Calculated properties

Task: estimate the optB88-vdW//rev-vdW-DF2 result for the reaction Ru(Me-amd)2(CO)2(g) + 7/2 CH3OH(g) → Ru(s) + 11/2 CO(g) + 2 N2(g) + 8 CH4(g) (Me-amd: N,N'-dimethylacetamidinate) (remark: this method missed its lab check, putting depositions too far uphill).
Answer: reaction energy (electronic) 0.86 eV, Gibbs free energy of reaction at 200 °C and 1 bar partial pressure of each gas -7.35 eV, Gibbs free energy of reaction at 300 °C and 1 bar partial pressure of each gas -8.84 eV and Gibbs free energy of reaction at 400 °C and 1 bar partial pressure of each gas -10.31 eV

Q: What does RPBE//rev-vdW-DF2 give for the reaction 3 AlH3(N(CH3)3)(g) + Ni(CH2CHCH2)2(g) → NiAl3(s) + 3 N(CH3)3(g) + 2 CH3CHCH2(g) + 7/2 H2(g) (remark: this method missed its lab check, putting depositions too far uphill)?
A: The reaction energy (electronic) is -3.89 eV, the Gibbs free energy of reaction at 200 °C and 1 bar partial pressure of each gas is -6.62 eV, the Gibbs free energy of reaction at 300 °C and 1 bar partial pressure of each gas is -7.19 eV and the Gibbs free energy of reaction at 400 °C and 1 bar partial pressure of each gas is -7.76 eV.

Q: What does RPBE//rev-vdW-DF2 give for TaI5(g) + 13/2 SiH3Cl(g) → TaSi2(s) + 5/4 SiI4(g) + 13/4 SiH2Cl2(g) + 13/2 H2(g) (remark: this method missed its lab check, putting depositions too far uphill)?
A: The reaction energy (electronic) is -1.29 eV, the Gibbs free energy of reaction at 200 °C and 1 bar partial pressure of each gas is -3.00 eV, the Gibbs free energy of reaction at 300 °C and 1 bar partial pressure of each gas is -3.32 eV and the Gibbs free energy of reaction at 400 °C and 1 bar partial pressure of each gas is -3.64 eV.

Task: estimate the optB88-vdW//rev-vdW-DF2 result for the reaction 12/13 Al3Ta(s) + AlH3(N(CH3)3)(g) → 9/13 Al4C3(s) + AlN(s) + 12/13 TaC(s) + 6 H2(g) (remark: this method missed its lab check, putting depositions too far uphill).
Answer: reaction energy (electronic) -3.27 eV, Gibbs free energy of reaction at 200 °C and 1 bar partial pressure of each gas -6.88 eV, Gibbs free energy of reaction at 300 °C and 1 bar partial pressure of each gas -7.42 eV and Gibbs free energy of reaction at 400 °C and 1 bar partial pressure of each gas -7.97 eV

Q: What does r2SCAN+rVV10//rev-vdW-DF2 give for the reaction Ni(tmeda)Cl2(g) + 3 SiH3N(CH3)2(g) → NiSi2(s) + tmeda(g) + 3 HN(CH3)2(g) + SiCl2(g) + 3 H2(g) (tmeda: tetramethylethylenediamine) (remark: this method missed its lab check, putting depositions too far uphill)?
A: The reaction energy (electronic) is 0.84 eV, the Gibbs free energy of reaction at 200 °C and 1 bar partial pressure of each gas is -1.74 eV, the Gibbs free energy of reaction at 300 °C and 1 bar partial pressure of each gas is -2.26 eV and the Gibbs free energy of reaction at 400 °C and 1 bar partial pressure of each gas is -2.78 eV.

Q: What does r2SCAN+rVV10//rev-vdW-DF2 give for the reaction Mo(CH2CHCHCH2)3(g) + 12 NH3(g) → Mo(s) + 12 HCN(g) + 21 H2(g) (remark: this method missed its lab check, putting depositions too far uphill)?
A: The reaction energy (electronic) is 27.55 eV, the Gibbs free energy of reaction at 200 °C and 1 bar partial pressure of each gas is 9.93 eV, the Gibbs free energy of reaction at 300 °C and 1 bar partial pressure of each gas is 7.24 eV and the Gibbs free energy of reaction at 400 °C and 1 bar partial pressure of each gas is 4.50 eV.

Task: estimate the RPBE//rev-vdW-DF2 result for the reaction Ni(CH2CHCH2)Cp(g) + AlI3(g) → NiAl(s) + 8/5 CpH(g) + 13/10 I2(g) + 2/5 HI(g) (remark: this method missed its lab check, putting depositions too far uphill).
Answer: reaction energy (electronic) 1.27 eV, Gibbs free energy of reaction at 200 °C and 1 bar partial pressure of each gas 0.45 eV, Gibbs free energy of reaction at 300 °C and 1 bar partial pressure of each gas 0.30 eV and Gibbs free energy of reaction at 400 °C and 1 bar partial pressure of each gas 0.15 eV

Q: What does optB88-vdW//rev-vdW-DF2 give for the reaction 3 Ir(Me-amd)(CO)2(g) + 5/3 Si3H8(g) → Ir3Si5(s) + 3 CH3CHNCH3(g) + 3 HCN(g) + 6 CO(g) + 49/6 H2(g) (Me-amd: N,N'-dimethylacetamidinate) (remark: this method missed its lab check, putting depositions too far uphill)?
A: The reaction energy (electronic) is 3.59 eV, the Gibbs free energy of reaction at 200 °C and 1 bar partial pressure of each gas is -6.90 eV, the Gibbs free energy of reaction at 300 °C and 1 bar partial pressure of each gas is -8.79 eV and the Gibbs free energy of reaction at 400 °C and 1 bar partial pressure of each gas is -10.69 eV.

Task: estimate the optB88-vdW//rev-vdW-DF2 result for the reaction TiCl4(g) + 4 SiH2I2(g) → TiSi2(s) + 2 SiCl2(g) + 8 HI(g), per TiCl4 consumed (remark: this method missed its lab check, putting depositions too far uphill).
Answer: reaction energy (electronic) 8.33 eV, Gibbs free energy of reaction at 200 °C and 1 bar partial pressure of each gas 4.86 eV, Gibbs free energy of reaction at 300 °C and 1 bar partial pressure of each gas 4.23 eV and Gibbs free energy of reaction at 400 °C and 1 bar partial pressure of each gas 3.59 eV

Q: What does RPBE//rev-vdW-DF2 give for the reaction ScCp2Cl(g) + 4 Al(CH3)3(g) → Al3Sc(s) + AlCl(g) + 22/5 CpH(g) + 49/5 H2(g) (remark: this method missed its lab check, putting depositions too far uphill)?
A: The reaction energy (electronic) is 9.61 eV, the Gibbs free energy of reaction at 200 °C and 1 bar partial pressure of each gas is 3.44 eV, the Gibbs free energy of reaction at 300 °C and 1 bar partial pressure of each gas is 2.49 eV and the Gibbs free energy of reaction at 400 °C and 1 bar partial pressure of each gas is 1.53 eV.

Q: What does rev-vdW-DF2 give for the reaction 7 Al(CH3CH(CH2)CH3)3(g) + Ti(CH3)2Cp2(g) → Al3Ti(s) + 2 Al(CH3CH(CH2)CH3)2(CH3)(g) + 2 AlCp(g) + 17 CH3C(CH2)CH3(g) + 17/2 H2(g) (remark: this method missed its lab check, putting depositions too far uphill)?
A: The reaction energy (electronic) is 13.51 eV, the Gibbs free energy of reaction at 200 °C and 1 bar partial pressure of each gas is -4.51 eV, the Gibbs free energy of reaction at 300 °C and 1 bar partial pressure of each gas is -7.71 eV and the Gibbs free energy of reaction at 400 °C and 1 bar partial pressure of each gas is -10.93 eV.

Task: estimate the r2SCAN+rVV10//rev-vdW-DF2 result for the reaction Ir(acac)3(g) + 57/4 O2(g) → Ir(s) + 9 CO2(g) + 6 CO(g) + 21/2 H2O(g) (acac: acetylacetonate) (remark: this method missed its lab check, putting depositions too far uphill).
Answer: reaction energy (electronic) -50.77 eV, Gibbs free energy of reaction at 200 °C and 1 bar partial pressure of each gas -58.33 eV, Gibbs free energy of reaction at 300 °C and 1 bar partial pressure of each gas -59.85 eV and Gibbs free energy of reaction at 400 °C and 1 bar partial pressure of each gas -61.36 eV